CaSb2 (P21/m), (010) surface, 4.3 Å film; DFT-PBE; density of electronic states g(E) within roughly 0.2 eV on either side of the Fermi level 0.922 states/eV per atom
W2SSe3 (P3m1), neutral Se vacancy (site 2 of 3), 24-atom cell, from the pure elements; PET-OMat-S+D3(BJ) (machine-learned potential); ΔEf 3.26 eV